First-principles data

- Ca3La2 [R-3m], (11-20) facet, 5.6 Å film: r²SCAN DOS within ~0.2 eV of EF 1.452 states/eV per atom
- Sc2PtPd, (110) thin film, about 9 Å thick, with Ni for the outermost Pd: LDA DOS within ~0.2 eV of EF 0.599 states/eV per atom
- Ti2TaW2Mo4 [C2/m], (100) surface, 19.1 Å film: LDA DOS within ~0.2 eV of EF 0.844 states/eV per atom
- MnCo2Al [Fm-3m]: HSE DOS within ~0.2 eV of EF 0.727 states/eV per atom, degree of spin polarisation around EF -57.20 %, largest atomic spin magnetic moment 3.459 μ_B
- MgZrSb [P4/nmm], (001) surface, 14.7 Å film: r2SCAN+rVV10 DOS within ~0.2 eV of EF 0.327 states/eV per atom
- TiNb4Mo5 [P4/mmm], (110) facet, 4.5 Å film: HSE (remark: doubtful) DOS within ~0.2 eV of EF 1.069 states/eV per atom
- CaAu3Zn3 [P63/m], (0001) surface, 10.5 Å film: LDA (remark: doubtful) DOS within ~0.2 eV of EF 0.296 states/eV per atom
- Sc3Pt2, (10-10) thin film, about 12 Å thick, with Pd for the outermost Pt: HSE DOS within ~0.2 eV of EF 0.502 states/eV per atom
- CoCrP2 [Pmc21]: WC DOS within ~0.2 eV of EF 0.526 states/eV per atom, degree of spin polarisation around EF -13.11 %, largest atomic spin magnetic moment 0.878 μ_B
- LaAg2Zn [R-3m], (11-20) facet, 11.4 Å film: EV93 DOS within ~0.2 eV of EF 0.846 states/eV per atom
- ZrPdIn2, (001) thin film, about 10 Å thick (on the ordered crystal's own axes): rev-vdW-DF2 DOS within ~0.2 eV of EF 0.645 states/eV per atom
- Ni3Au2In2 [R-3m], (0001) surface, 13.3 Å film: r2SCAN+rVV10 DOS within ~0.2 eV of EF 0.519 states/eV per atom